Compound  Symmetry  System  Theory  Remark  Result
NpLaRb$_{2}$S$_{4}$  P2/m, monoclinic  237Np Mössbauer spectroscopy  r2SCAN+rVV10  -  isomer shift against NpAl2 (Np) 23 mm/s
AlAcIO$_{6}$  P312, trigonal  -  r2SCAN  -  colour CIELAB (L*) 44; colour CIELAB (a*) 1; colour CIELAB (b*) -5; colour CIELAB (C*) 5
MoCrSi4  P4/mmm  -  r2SCAN  -  calculated band gap 0.0 eV
Mg6NiCrO8  P4/mmm  -  r2SCAN+U  -  quadrupole coupling size (Cr) 34.5 MHz; highest NQR line (Cr) 17.2 MHz
Pt$_{2}$Li$_{5}$H$_{9}$  I4/mcm, tetragonal  -  r2SCAN  -  hole mass (in the ab plane) 2.1 m_e; hole mass (along c) 0.93 m_e
Sc2NiIrIn4  Amm2  -  r2SCAN  -  shear modulus 33.7 GPa; Young's modulus 91.3 GPa; Poisson ratio 0.35; density 8.43 g/cm³; hydrostatic bulk modulus 104 GPa; universal anisotropy index 3.0
Ir$_{5}$RhY$_{6}$  Cmmm, orthorhombic  -  r2SCAN  -  mean Bader basin volume (Y) 13.8 Å³; mean Bader basin volume (Rh) 23.8 Å³; mean Bader basin volume (Ir) 26.6 Å³
AcAgCr2O8  P-3m1  -  r2SCAN  -  electron density of states mass 9.6 m_e; effective density of conduction states at 300 K 7.5e+20 per cm³; distance to the next conduction band 0.09 eV; hole mass 5.7 m_e; hole density of states mass 13 m_e; effective density of valence states at 300 K 1.2e+21 per cm³
Ir$_{5}$NiCr$_{6}$  Immm, orthorhombic  -  r2SCAN  -  nearest neighbours (Cr–Ir) 2.59 Å; nearest neighbours (Cr–Ni) 2.63 Å
SnBaO$_{3}$  Pnma, orthorhombic  -  r2SCAN  -  elastic constant (C11) 69.3 GPa; elastic constant (C12) 36.0 GPa; elastic constant (C13) 34.8 GPa; elastic constant (C22) 150 GPa; elastic constant (C23) 64.7 GPa; elastic constant (C33) 112 GPa
LiCuV4O12  C2  -  r2SCAN shifted to the HSE06 gap  -  refractive index at long wavelengths 2.24; electronic permittivity 5.00; refractive index at 589 nm 2.53; birefringence at long wavelengths 0.153; birefringence at 589 nm 0.242; onset of direct absorption at 1 per μm 2.26 eV
Zn$_{4}$Pd$_{2}$Zr$_{3}$  Cccm, orthorhombic  -  r2SCAN  -  resistivity times mean free path along worst axis 40.2 ×10⁻¹⁶ Ω m²
AlTaMn$_{2}$  P4/mmm, tetragonal  -  r2SCAN  -  bulk modulus 136 GPa
La2IrPdAu  P4/nmm  -  r2SCAN  -  permittivity at 633 nm (ε1) 4.3; permittivity at 633 nm (ε2) 21
C18H14N4O2  P-1  -  r2SCAN+rVV10 shifted to the HSE06 gap  -  refractive index at 589 nm (at 52° from c) 1.62; refractive index at 589 nm (at 14° from a) 1.95; refractive index at 589 nm (at 41° from c) 2.27
BaAl2Sb2  R-3m  121Sb Mössbauer spectrum  r2SCAN+rVV10  -  isomer shift against InSb (Sb) 1.22 mm/s; quadrupole coupling (Sb) 5.20 mm/s; field gradient Vzz (Sb) -11.9 ×10²¹ V/m²; field gradient's asymmetry (Sb) 0.00
Sr2NiPt4Sn3  P-4m2  -  r2SCAN  -  states at Fermi level with spin-orbit coupling 0.52 per eV per atom
AuCaBr$_{4}$  P2$_{1}$/c, monoclinic  -  r2SCAN+rVV10  -  formation energy -1.2 eV/atom
Cu$_{2}$Ir$_{2}$Ni$_{7}$  P-1, triclinic  -  r2SCAN  -  electrons per atom (filled shells, Ni 3d) 8.8; band centre from the Fermi level (filled shells, Ni 3d) -2.20 eV; electrons per atom (filled shells, Ir 5d) 8.1; band centre from the Fermi level (filled shells, Ir 5d) -3.57 eV; electrons per atom (filled shells, Cu 3d) 9.7; band centre from the Fermi level (filled shells, Cu 3d) -3.10 eV
Zn$_{3}$Ba$_{2}$Si  Fmmm, orthorhombic  -  r2SCAN  -  permittivity at 633 nm (ε1) -4.9; permittivity at 633 nm (ε2) 12
Sn$_{4}$CaSe$_{6}$  P1, triclinic  -  r2SCAN+rVV10 shifted to the HSE06 gap  -  refractive index at 589 nm (at 27° from c) 2.98; refractive index at 589 nm (at 10° from a) 3.79; refractive index at 589 nm (at 18° from b) 3.97
MoN$_{2}$  P-6m2, hexagonal  -  HSE06  -  calculated least direct gap 1.77 eV; calculated band gap with spin-orbit coupling 1.19 eV
ordered LiMg$_{0.25}$Cd$_{0.75}$  P-4m2, tetragonal  -  r2SCAN  -  absorption of a small sphere in water (400 to 700 nm) 30 μm²/μm³; absorption of a small sphere in water (700 to 1350 nm) 1.5 μm²/μm³
La$_{6}$GeS$_{5}$  C2/m, monoclinic  -  r2SCAN+rVV10  -  volume 26 Å³/atom
ScY$_{15}$La$_{4}$  P4/mmm, tetragonal  -  r2SCAN  -  nearest neighbours (Y–Sc) 3.55 Å; nearest neighbours (Y–Y) 3.55 Å; nearest neighbours (La–Y) 3.61 Å
MnPS$_{3}$  P2$_{1}$/c, monoclinic  -  r2SCAN  -  nearest neighbours (P–S) 2.03 Å; nearest neighbours (Mn–S) 2.52 Å
CaLaV2O6  Pm  -  r2SCAN+U  -  net magnetic moment 0.0 μB/atom
GaCa$_{8}$Ge$_{2}$  C2/m, monoclinic  -  r2SCAN  -  shear modulus 16.7 GPa; Young's modulus 41.9 GPa; Poisson ratio 0.25; density 2.64 g/cm³; hydrostatic bulk modulus 27.3 GPa; universal anisotropy index 1.2
CrRhIr2  Ama2  -  r2SCAN  -  nearest neighbours (Cr–Ir) 2.65 Å; nearest neighbours (Cr–Rh) 2.65 Å
Li3SrNbN3  R-3  -  HSE06  -  calculated band gap 3.2 eV
NiTmP  P6$_{3}$/mmc, hexagonal  -  r2SCAN  -  plasma frequency 3.73 eV; rms Fermi velocity 4.57 ×10⁵ m/s; resistivity times mean free path 17.2 ×10⁻¹⁶ Ω m²; lowest plasma frequency 3.37 eV; highest plasma frequency 3.89 eV; resistivity times mean free path along best axis 16.9 ×10⁻¹⁶ Ω m²
SnPdSc  P-62c, hexagonal  -  r2SCAN  metallic, and in good metals electrons carry most of the heat  bulk over shear modulus 2.05; longitudinal sound speed 4.93 km/s; transverse sound speed 2.68 km/s; mean sound speed 2.99 km/s; Debye temperature 331 K; minimum lattice thermal conductivity 0.79 W/(m K)